Interstitial Ta in monoclinic HfO2 [P21/c] (charge +2, spin 1/2, about C1 symmetry, nucleus: Ta with 7 O at 2.07 to 2.39 Å and 2 Hf at 2.54 to 2.76 Å, part of the defect and with the most spin) was studied in HSE06 (remark: transition-metal guests' couplings missed their lab check; much of the isotropic part may be the PAW potential's error; the PAW potential made test molecules' isotropic parts too large; the orbital term is left out, and may be large; the isotropic part lacks core polarization; in a test radical the isotropic part was over 25% off the all-electron value), where its ¹⁸¹Ta principal hyperfine constant of smallest magnitude equals 135 MHz, its A(¹⁸¹Ta) principal component (intermediate in magnitude) equals 142 MHz and its principal ¹⁸¹Ta hyperfine coupling constant (largest in magnitude) equals 333 MHz.
Within r2SCAN, an In atom (neighbours O at 2.02, 2.06, 2.07 and 2.21 Å; nearest metal Zn at 3.22 Å; 4.46 Å from the defect) at an O vacancy (charge +1; the missing O was bonded to 1 In and 3 Zn; nearest metals In at 2.2 Å, Zn at 2.2 Å, Zn at 2.3 Å, Zn at 2.5 Å and Zn at 3.7 Å) in amorphous 2:1:2 indium-gallium-zinc oxide (remark: a learned potential made the glass; it may ionize in a larger cell; this form is never the stable one in HSE06) is found to have a s-orbital spin population in the atom's PAW sphere of 0.003 electrons, a p component of the local spin magnetization in the PAW sphere of 0.001 electrons and a d spin density integrated over the atom's PAW sphere of 0.001 electrons.